Computed values

Compound & Case & Theory & Remark & Result \\
\hline
H/O/TiN(111) with a full O layer on the next-layer N sites and an H:O ratio of 1:3, H sitting on O & reaction O-H* + Mo(C6H6)2 → O-Mo(C6H6)(C6H6·H)*, 0.93 nm² cell & optB88-vdW//r2SCAN+rVV10 & r2SCAN+rVV10 missed its lab check on barriers; a lower path may exist; the path was followed in a higher electronic state & activation barrier from the adsorbed state 1.82 eV \\
OH-terminated amorphous HfO$_{2}$ (6.7 OH nm⁻²) & reaction O-H* + InCp → O-In* + CpH (InCp = (cyclopentadienyl)indium), 1.19 nm² cell & HSE06-D3(BJ)//r2SCAN+rVV10 & r2SCAN+rVV10 missed its lab check on barriers; one patch of a glass that a learned potential made & activation barrier from the adsorbed state 0.94 eV; E$_{TS}$ relative to the separated reactants -0.08 eV \\